Calculated properties

According to RPBE, a free-standing 2D crystal of SnReS4 has a work function of 5.56 eV.